Simulation summary

The reaction C2H4(g) → C2H4* (addition to dangling bonds; one C atom bonds to each site) at the two atoms of one dimer (bare Ge and bare Ge) on Si(001)-(2×1):Cl surface, apart from the reacting sites (2.36 nm² slab cell) was studied in r²SCAN+rVV10, where its length of the new C-Ge bond in the product (shorter of two) equals 2.02 Å and its length of the new C-Ge bond in the product (longer of two) equals 2.02 Å.
Within r²SCAN+rVV10, one Ru atom on free-standing monolayer 1T-TiS2 with one S vacancy in the upper face (at the transition state for passing through) is found to have a height above the sheet's mid-plane of -0.05 Å, a Bader charge of Ru of 0.11 e, a Hirshfeld moment of Ru of 0.02 μB, a net spin moment of 1.95 μB, a shortest Ru-S distance of 2.30 Å and a shortest Ru-Ti distance of 2.43 Å.
Within RPBE//rev-vdW-DF2, a CN adlayer on the Al-terminated γ-TiAl(110) surface (simulation cell of 1.37 nm² in the surface plane) (remark: not checked against measurements; the surface itself rearranges) is found to have a mean formation energy per adsorbate (4.4 per nm², against CH4(g), NH3(g) and H2(g)) of 2.11 eV and a mean formation energy per adsorbate (8.8 per nm², against CH4(g), NH3(g) and H2(g)) of 2.22 eV.
Within r²SCAN ΔSCF on r²SCAN+rVV10 geometries, an Al atom (in AlCl; bonded to Cl, and to 3 Co of the surface) of reacted AlCl3 (split into AlCl (on Co) and 2 × Cl (on Co)) on bare Co(0001) (coverage 1.19 per nm²) (remark: its lab check passed, but had no case like this; its calibration, in a metal, may not carry over; other products may be lower) is found to have a core-level Al 2p3/2 binding energy (from the Fermi level, calibrated to one measured line) of 73.07 eV.
Within DFT-r2SCAN, the O interstitial solute at the 77° (9 -5 -4 -3)/(-3 8 -5 -7) asymmetric GB in hcp-Ru (rank 47 among 116 sites, lowest MLIP energy first, solute density 1.09 nm⁻²) is found to have a shortest O-Ru distance of 1.93 Å, a Bader charge of the O solute of -0.98 e and a Voronoi volume of the O solute of 10.3 Å³.
an antiparallel bilayer of PtS2 on H-MoTe2 sliding from AbA BaC to AbA CbA stacking (stacking written from the bottom layer up, anion sites capitalized, lattice mismatch fully accommodated by strain) was studied in r²SCAN+rVV10 (remark: not checked against measurements), where its lattice constant equals 3.532 Å, its biaxial strain of the H-MoTe2 layer equals -0.13 %, its biaxial strain of the PtS2 layer equals 0.12 %, its change in the electrostatic potential step (vacuum above minus below) equals -47.8 mV, its switchable 2D polarization (half the magnitude of the change in the vertical dipole per area) equals 0.212 pC/m and its interlayer binding energy (in AbA BaC stacking) equals 20.65 meV/Å².
Within TASK, V_O near the interface of SiO2 and Si3N4, with SiO2 on top (site in the amorphous SiO2 film, 1.5 Å off interface 1, CN = 2 (Si)) (remark: one site in one model; a metastable level in HSE06; the carrier is trapped on other atoms nearby; not converged with the cell's size; the same calculation in HSE06 missed its lab check) is found to have a transition level above valence band of amorphous Si3N4 (+2/+1) of 0.58 eV.
Within DFT-HSE06, interstitial F in a stack of orthorhombic Hf0.5Zr0.5O2 between W(001) electrodes with 6.0 more O per nm² (2.5 Å from the electrode's outer plane at interface 1, 7.5×10¹³ per cm²) (remark: one site in one model; the defect moves or rebonds away from this site; includes a wider rearrangement of the stack; not checked against measurements) is found to have a formation energy at the electrode's Fermi level (against F2 molecules) of -5.04 eV.
Within rev-vdW-DF2, SiH3SiHSiH3 adsorbed on Si-terminated CoSi2(111) precovered with 16.1 Si per nm² (1.12 nm² cell) is found to have a net Bader charge on the adsorbate of 0.11 e, a work function change on adsorption of -0.28 eV and a highest harmonic wavenumber of the adsorbate of 2157 cm-1.
the Si-terminated PtSi(011) surface with adsorbed I atoms (lattice axes b < a < c) (simulation cell of 1.58 nm² in the surface plane) was studied in r²SCAN+rVV10//rev-vdW-DF2 (remark: not checked against measurements), where its mean formation energy per adsorbate (7.6 per nm², against I2(g)) equals -1.37 eV and its mean formation energy per adsorbate (10.1 per nm², against I2(g)) equals -0.85 eV.
Within r²SCAN+rVV10, one Sb atom on a free-standing graphene membrane with a H-terminated nanopore made by removing one six-membered ring, with 6 rim atoms bearing one H each (remark: this method missed its lab check) is found to have a binding energy (at its deepest site, against the free atom, positive if bound) of 0.24 eV, an energy relative to the free atom (at the transition state for passing through) of 1.33 eV, an energy relative to bulk Sb (at its deepest site) of 2.55 eV, an energy relative to bulk Sb (at the transition state for passing through) of 4.12 eV, an energy relative to an adatom on the pristine sheet (at its deepest site) of -0.08 eV and an energy relative to an adatom on the pristine sheet (at the transition state for passing through) of 1.49 eV.
Within LAK on r²SCAN geometries, an O atom (bonded to 3 Zn; 2.97 Å from the defect) at an O vacancy holding one H (charge +1; as H on metal; the missing O was bonded to 4 Zn; nearest metals Zn at 1.7 Å, Zn at 2.0 Å, Zn at 2.4 Å, Zn at 2.6 Å and Zn at 3.4 Å) in a-In-Zn-O (cation ratio In:Zn = 1:3) (remark: such values missed their lab check; a learned potential made the glass; includes a lasting rearrangement of the glass) is found to have a quadrupole coupling C_Q of ¹⁷O of -2.76 MHz.
An O atom (bonded to 3 In and 1 Ga; 2.99 Å from the defect) at an O vacancy (charge +2; the missing O was bonded to 1 In and 2 Ga; nearest metals Ga at 1.8 Å, In at 2.3 Å, Ga at 2.7 Å, Ga at 2.8 Å and In at 3.2 Å) in a-In-Ga-O (cation ratio In:Ga = 1:1) was studied in LAK on r²SCAN geometries (remark: such values missed their lab check; a learned potential made the glass; includes a lasting rearrangement of the glass), where its quadrupole coupling C_Q of ¹⁷O equals 2.02 MHz.
aluminum ad-atom on a free-standing GaSe sheet one layer thick was studied in rev-vdW-DF2 (remark: such values missed their lab check), where its transition level above valence band (+2/+1) equals -0.97 eV, its transition level below conduction band (+2/+1) equals 2.84 eV, its transition level relative to the vacuum level (+2/+1) equals -6.99 eV, its transition level above valence band (+1/-1) equals 1.70 eV, its transition level below conduction band (+1/-1) equals 0.16 eV and its transition level relative to the vacuum level (+1/-1) equals -4.32 eV.
Within DFT-r2SCAN, an O atom (bonded to 2 In, 1 Ga and 1 Zn; 2.56 Å from the defect) at interstitial H (charge +1; as a hydroxyl; nearest metals In at 2.5 Å, In at 2.5 Å, Zn at 2.6 Å, In at 2.7 Å and In at 2.7 Å) in amorphous InGaZnO4 with a low mass density of 4.75 g cm⁻³ (remark: not checked against measurements; a learned potential made the glass; without the cell's charged background, about 0.2 eV higher per unit of positive charge; with the core hole its sign may differ) is found to have an initial-state O 1s binding-energy shift (relative to its element's mean in the defect-free film) of 0.59 eV and an initial-state O 1s binding-energy shift (relative to the same atom without the defect) of 0.10 eV.
Cu on Al's site in CuAl (C2/m) (the 4i Al site whose nearest neighbor is Cu at 2.50 Å, cell with β = 125°) was studied in DFT-r2SCAN, where its relaxation volume (240-site supercell) equals -2.5 Å³, its distance from the defect atom to the nearest Cu atom equals 2.51 Å, its displacement of the Cu defect atom from the center of its site equals 0.07 Å and its Bader charge of the Cu defect atom equals -0.10 e.
V_O in amorphous In-Ga-O (In:Ga = 3:1 at. ratio) (180-atom supercell, sample 3) was studied in DD-PBE0 + transition-state theory with r²SCAN prefactors (remark: a learned potential made the glass; not checked against measurements), where its log10 of the defect's diffusivity in cm²/s (charge +2, at 100 °C) equals -18.5, its log10 of the defect's diffusivity in cm²/s (charge +2, at 200 °C) equals -14.9, its log10 of the defect's diffusivity in cm²/s (charge +2, at 300 °C) equals -12.5 and its log10 of the defect's diffusivity in cm²/s (charge +2, at 400 °C) equals -10.9.
Within DFT-r2SCAN, a Ga atom (bonded to 5 O at 1.84 to 2.09 Å) in a-InGaZnO (In:Ga:Zn = 1:2:1) (quenched structure 1, no defects) (remark: such values missed their lab check; a learned potential made the glass) is found to have a quadrupole coupling C_Q of ⁷¹Ga of -11.3 MHz and a field-gradient asymmetry η of 0.24.
Ni on Ti's site in TiN (Fm-3m) was studied in PBEsol on r²SCAN geometries (remark: not checked against measurements; may not be converged with the cell's size), where its solution energy (against bulk Ni and bulk Ti) equals 4.89 eV.
Mo(N(CH3)2)4 adsorbed on Mo(110) precovered with 4.6 NH per nm² (simulation cell of 1.75 nm² in the surface plane) was studied in rev-vdW-DF2, where its shortest bond from adsorbate Mo to surface Mo equals 2.64 Å, its shortest bond from adsorbate N to surface Mo equals 2.19 Å, its longest Mo-N bond length within the adsorbate equals 2.20 Å and its longest C-N bond length within the adsorbate equals 1.48 Å.
Within rev-vdW-DF2, an ordered monolayer of the thiol C8H18S (R-SH → RS* + ½ H2, R = octyl) on (110) face of bare tantalum (grafting density 4.35 molecules/nm², 1 per simulation cell) (remark: this kind of calculation missed its lab check; such changes were mostly too negative) is found to have a change in work function on coating of -2.42 eV.
Within B3LYP-D4/C-PCM, the second transition state in the aqueous oxidation of the Si-Si bond of Si(OH)3-SiH3 (a cluster model of silicon) by H2O2 with NH3 (3 further explicit waters, etchant at 1 mol/L, its parts already together, multistep oxidation; at this point: Si-O forms, Si-Si breaks, O-O breaks and H transfer) is found to have a Si-Si distance (bond to the leaving group) of 2.459 Å and a magnitude of the imaginary frequency of 436 cm-1.
Within PBE0-D3(BJ)//ωB97X-D3(BJ), Cl atom loss from gaseous IrClBr to form IrBr (remark: not checked against measurements) is found to have a bond dissociation energy at 0 K of 3.98 eV.
Within PBEsol ΔSCF on r²SCAN+rVV10 geometries, a C atom (bonded to 2 C and S) of intact adsorbed PhSH on surface of dried amorphous SiO2, with exposed Si atoms under strain and 1.4 free OH per square nanometre (at a coverage of 0.69/nm²) (remark: its lab check passed, but had no case like this; one small patch, and a learned potential made the glass; the surface is metastable, as it has a lower form) is found to have a core-level C 1s binding energy (from the vacuum level of the adsorbate-free surface, calibrated to one measured line) of 291.77 eV.
The etch step XeF2(g) → F (on 1 Re) + XeF (on 3 Re) (XeF2 breaking its Xe-F bond) on adsorbate-free Re(0001) (lateral cell area of 1.05 nm²) was studied in r²SCAN+rVV10 (remark: not checked against measurements), where its reaction energy (from the separated reactants to the product) equals -2.76 eV.
Within r²SCAN-D4//ωB97X-D3(BJ), the gas-phase silylation reaction WOF4 + Si2H6 → WO(SiH3)F3 + SiH3F (remark: not checked against measurements; DFT didn't confirm the whole path; part of the path wasn't followed, so the barrier may be higher) is found to have a transition-state enthalpy at 298 K (relative to the separated reactants, singlet path) of 148.6 kJ/mol.
Within HSE06 ΔSCF on r²SCAN+rVV10 geometries, a surface Hf atom (bonded to 6 O, and to N of the adsorbate; 3.2 Å below the adsorbate-free surface's top heavy atom) beside intact adsorbed trimethyl(pyrrolidino)silane on amorphous HfO2 with 6.7 OH groups/nm² (at a coverage of 0.84/nm²) (remark: its lab check passed, but had no case like this; one small patch, and a learned potential made the glass; less sure for a transition metal in a compound) is found to have a core-level Hf 4f7/2 binding-energy shift (relative to the substrate's own line) of 0.32 eV.
the second intermediate in the aqueous cleavage of the Si-O bond of SiF2-O in the ring SiF2O(SiH2O)2 (a cluster model of strained SiO2) by water (3 further explicit waters, in pure water, associative path; at this point: adduct) was studied in B3LYP-D4/C-PCM, where its Si-O distance (bond to the leaving group) equals 1.755 Å.
the second transition state (TS2) on the pathway in which HF2⁻ attacks GeH2(OH)-SiH3 (a cluster representing SiGe) in water and breaks its Ge–Si bond (3 further explicit waters, etchant at 1 mol/L, direct path with no adduct; at this point: 2 H transfers) was studied in B3LYP-D4/C-PCM, where its Ge-Si distance (bond to the leaving group) equals 3.868 Å and its magnitude of the imaginary frequency equals 619 cm-1.
CH2C(ads) → CHC(ads) + H(ads) on the Cu(111) surface was studied in optB88-vdW//rev-vdW-DF2 (remark: the same calculation in rev-vdW-DF2 missed its lab check), where its activation barrier from the adsorbed reactant equals 1.27 eV.
B solute atom in the [001]-tilt Σ5 (310) symmetric grain boundary of bcc W (A = 0.79 nm² per solute) was studied in DFT-r2SCAN (remark: this method missed its lab check), where its segregation energy from an interstitial site in bulk W (negative if bound) (most stable site) equals -4.27 eV.
Within r²SCAN+rVV10, the 8-formula-unit SrTiO3 perovskite supercell with 3 Y substituted for Sr and 3 Al for Ti (stress-free P1 structure, one SQS configuration) (remark: not checked against measurements) is found to have a mean bond length of Sr of 2.647 Å, a shortest bond of Sr of 2.437 Å, an effective coordination number of Sr of 10.0, a largest displacement of Sr from its ideal site of 0.18 Å, a mean bond length of Y of 2.450 Å and a shortest bond of Y of 2.317 Å.